According to HSE06, a gallium interstitial in 3C-GaP (charge +2, spin 1/2, about Td symmetry, nucleus: P with 4 Ga at 2.35 to 2.36 Å, 9.74 Å from the atom with the most spin, mean of 12 alike) (remark: the isotropic part lacks core polarization) has a ³¹P isotropic hyperfine interaction a_iso of 5.41 MHz and a ³¹P dipolar HFC A_dip (A∥ = A_iso + 2A_dip) of 0.83 MHz.

At the PBEsol on HSE06 geometries level, a phosphorus–indium divacancy in zinc-blende InP (charge -1, spin 1/2, about C3v symmetry, nucleus: P with 4 In at 2.53 to 2.58 Å, 2.53 Å from the atom with the most spin, mean of 3 alike) (remark: this charge is never the stable one; the isotropic part lacks core polarization; in a test radical the isotropic part was over 25% off the all-electron value) shows a ³¹P isotropic hyperfine interaction a_iso of 24.5 MHz and a ³¹P dipolar HFC A_dip (A∥ = A_iso + 2A_dip) of 9.90 MHz.

According to HSE06, P on Si's site next to interstitial H in β-Si3N4 (P63/m) (charge -1, spin 1/2, about C1 symmetry, nucleus: P with 2 N at 1.74 to 1.76 Å, part of the defect and with the most spin) (remark: this charge is never the stable one; the isotropic part lacks core polarization) has a ³¹P isotropic hyperfine interaction a_iso of 303 MHz and a ³¹P dipolar HFC A_dip (A∥ = A_iso + 2A_dip) of 274 MHz.

At the DD-PBE0 on HSE06 geometries level, a phosphorus-on-silicon substitution in alpha-quartz SiO₂ (P3₂21) (charge 0, spin 1/2, about C2 symmetry, nucleus: P with 4 O at 1.59 to 1.67 Å, part of the defect and with the most spin) (remark: this charge is never the stable one; the isotropic part lacks core polarization) shows a ³¹P isotropic hyperfine interaction a_iso of 3209 MHz and a ³¹P dipolar HFC A_dip (A∥ = A_iso + 2A_dip) of 146 MHz.